crystal	space group	system	functional	remark	result
BaAl2GeSi	I4/mmm	random alloy	r²SCAN	-	mixing energy -0.1 meV/atom; interaction parameter -0.001 eV per shared site; density 4.14 g/cm³; volume above Vegard's law 0.1 %
hexagonal W3MoS8	P-6m2	V_S, 2h (1/3, 2/3, z) site with z = 0.44	r²SCAN+rVV10 with HSE06 band edges	-	transition level above valence band (0/-1) 0.89 eV; transition level below conduction band (0/-1) 0.42 eV
tetragonal SrLa2S2F4	I4/mmm	Zr_La, at the defect's most favorable μ limit	r²SCAN with HSE06 band edges	further charges may be stable	formation energy with Fermi level in mid gap 0.13 eV
(0001)-oriented hexagonal Rh surface	P63/mmc	outermost layer Rh, subsurface Rh	r²SCAN	-	mean surface energy 2.25 J/m²; mean tensile surface stress averaged over directions 3.1 N/m